Formula	Symmetry	Case	Functional	Remark	Result
tetragonal Cs2KZrOF5	I4mm	neutral hydrogen in an interstitial position, 30-atom supercell, referenced to the pure elements	PBEsol	-	E_form 1.9 eV
Ga2PSb	C2/m	(010) surface, 5.5 Å film	HISS	-	WF 4.2 eV
monoclinic Na2Ga2O2SSe	Pm	-	MVS	-	theoretical widest band gap in the vicinity of the Fermi level 3.629 eV; theoretical HOMO-LUMO gap 3.629 eV
Mg2Au2Ag	P4/mbm	(100) surface, 11.2 Å film	PBEsol	-	theoretical VBM–CBM gap 0.0 eV
rhombohedral LaBiAl2O6	R32	-	HSE06	-	theoretical widest band gap in the vicinity of the Fermi level 3.886 eV; theoretical HOMO-LUMO gap 3.886 eV
orthorhombic Cs2PdSeTe	Imm2	neutral native cesium interstitial, 35-atom supercell, referenced to the pure elements	r2SCAN	-	E_form 1.2 eV
tetragonal ScHfCoZn	P4mm	(110) facet, film thickness 6.7 Å	r2SCAN	-	magnetic moment 0.0 μB per atom
PbSnSeTe	P2/m	neutral Sn vacancy, 32-atom cell, from the pure elements	PBEsol	-	E_form 1.2 eV
monoclinic In3Al4P6As	Cm	neutral indium vacancy (site 2 of 3), 42-site supercell	r2SCAN+D4	doubtful: the moment doesn't fit the electron count, so bands are partly filled on this k-mesh	total magnetic moment per cell 2 μB; maximum spin magnetic moment on a single atom 0.450 μB
orthorhombic NiBi	Cmcm	-	r2SCAN	-	N(E) within ~0.4 eV of E_F 0.617 states/eV per atom
Cu2MoSe4	-	tungsten substitutional on molybdenum in a sheet, 1 out of 4	HSE12s	-	theoretical widest band gap in the vicinity of the Fermi level 1.689 eV; theoretical HOMO-LUMO gap 1.689 eV
monoclinic AgCuS6	C2/m	freestanding sheet, 1L nanosheet	TM	doubtful: it includes the strain energy of another functional's geometry	E_form 0.0 eV/atom
trigonal Mg2Cd2S3Te	P3m1	-	r2SCAN+D3(BJ)	-	effective mass of electrons 0.22 m₀
TiSi2	P3212	Mn substituting for Ti, 1 in 9	LDA	doubtful: it includes the strain energy of another functional's geometry	substitutional energy 0.7 eV
tetragonal Zr4Ir4FeCoNi2Al4	I-42m	-	PBEsol	-	E_form -0.7 eV/atom
monoclinic Pb5STe4	C2/m	(010) facet, film thickness 6.7 Å	r2SCAN+rVV10	-	VBM depth below vacuum 4.5 eV
orthorhombic Gd3TaO7	C222_1	-	PBE0	-	theoretical widest band gap in the vicinity of the Fermi level 5.759 eV; theoretical HOMO-LUMO gap 5.759 eV; maximum spin magnetic moment on a single atom 6.945 μB
monoclinic GaAl2As3	Pm	-	rev-vdW-DF2	doubtful: it includes the strain energy of another functional's geometry	E_form -0.4 eV/atom
TaCoTe2	P21/c	-	r2SCAN+D3(BJ)	-	theoretical VBM–CBM gap 0.0 eV
scheelite SrWO4	I4_1/a	lutetium substitutional on strontium, dopant: Lu, 10%	r2SCAN	-	a 5.395 Å; c 11.81 Å; average distance from the dopant site to its 8 nearest neighbors 2.382 Å; atomic volume change ΔΩ/Ω_0 -2.377 %
tetragonal Cs2MgSnTe4	I-42m	(100) facet, film thickness 9.0 Å	HSE06	-	VBM depth below vacuum 5.9 eV
tetragonal Mn4Co3Ni	P4/mmm	(110) facet, film thickness 4.0 Å	PBEsol	-	WF 4.7 eV
cubic ScNbRuRh	F-43m	-	vdW-DF-cx	doubtful: it includes the strain energy of another functional's geometry	E_form -0.5 eV/atom
Cs2TiF4Cl2	C2/m	-	LDA	-	theoretical E_g^dir 3.301 eV